indium gallium zinc oxide [#10], defect pair of the oxygen vacancy and the oxygen vacancy, cation-ordered cell, pair of O sites: 1 Ga + 3 In neighbours, average bond length 2.15 Å, and 1 Ga + 3 In neighbours, average bond length 2.15 Å, M = 1 μB at charge +3, M = 0 μB at charge +2 / HSE06 + one-dimensional multiphonon theory (remark: one charge is never the lowest (negative U); other routes probably dominate; the repulsion is overstated; depends on where the coupling is taken; such values missed their lab check badly, and real capture can be far faster) / direct multiphonon hole capture cross-section at room temperature, charge state +2 4e-23 cm² / direct multiphonon hole capture cross-section at 450 K, charge state +2 3.8e-22 cm² / hole capture coefficient Cp at room temperature by direct multiphonon capture, initial charge state +2 3.2e-16 cm³/s / activation energy of the hole capture cross section near 300 K for charge state +2 0.16 eV
a-InGaZnO (In:Ga:Zn = 4:2:3), Ga atom (bonded to 4 O at 1.82 to 1.88 Å), non-defective cell, melt-quench realization 3 / LAK on r2SCAN geometries (remark: such values missed their lab check; a learned potential made the glass) / ⁷¹Ga C_Q 14.4 MHz
Ge-alloyed Al(111), with a top-layer Ge fraction of 0.25 / r2SCAN+rVV10 (remark: the added element's arrangement is assumed) / E_vac − EF 4.20 eV
rock-salt magnesium monoxide / r²SCAN / distance between Mg and its 6 nearest O neighbours 2.10 angstrom / Mg–O bond-stretching stiffness for each of the 6 O atoms closest to Mg 1.4 eV/Å²